DFT results

Formula, Space group, Case, Functional, Remark, Calculated band gap [eV], experimental value
VGe2, P6222, -, GGA-PBEsol, -, 0.00, -
NaAgTe, Pnma, -, HSE06 hybrid DFT, -, 1.25, -
tetragonal VRh4Pt4, I4/mmm, -, r2SCAN meta-GGA, -, 0.00, -
CuPt-ordered InGaP2, R3m, -, HSE06 hybrid DFT, -, 1.54, "band gap = 1.85 eV (CuPt-ordered, 298 K, ordered alloy, smallest gap observed)"
orthorhombic Tb(SeO3)I, Pnma, -, HSE06 hybrid DFT, 4f levels left out, 4.45, -
orthorhombic ScInO3, Ibca, -, r2SCAN meta-GGA, -, 3.05, -
monoclinic Bi2AlS4Cl, C2/m, -, HSE06+D3, -, 2.42, -
monoclinic Zr4BN, P2/m, -, r2SCAN meta-GGA, -, 0.00, -
monoclinic Ba2Ir3O8, C2/m, -, HSE06 hybrid DFT, -, 1.39, -
triclinic La2Mo2O9, P1, -, an optimally tuned hybrid with spin-orbit coupling, -, 4.71, -
rhombohedral Cd3In2Se6, R3, -, G0W0 with spin-orbit coupling, -, 1.84, -
FeTi16Sn3O40, P1, -, HSE06 hybrid DFT, -, 1.82, -
orthorhombic Sr3MgGeN4, Pnna, -, HSE06 hybrid DFT, -, 2.58, -
HT-clinoenstatite MgSiO3, -, -, HSE06 hybrid DFT, -, 6.58, "MgSiO3 (enstatite, Pbca): band gap = 8.8 eV (300 K, normal-incidence specular reflectance)"
NaGaTe2, I4/mcm, start: r²SCAN, GW (G₀W₀@r²SCAN), -, 1.26, -
Si2Se, P2/c, -, r2SCAN meta-GGA, -, 0.44, -